With DFT-r2SCAN, we obtain for Ti6VSn (#38) a 5p orbital population per Sn atom (occupied states) of 3.3 and an occupied Sn 5p band centre relative to EF of -3.25 eV. Calculations on Mg5MnO6 (#12) with r2SCAN+U yield an n-type DOS effective mass of 0.36 m_e, a CB effective density of states at 300 K of 5.5e+18 cm⁻³, an energy distance to the next-lowest conduction band with the same spin orientation of 1.22 eV, an effective hole mass of 18 m_e, a hole DOS mass mdh of 22 m_e and an effective density of states in the valence band at 300 K of 2.5e+21 cm⁻³.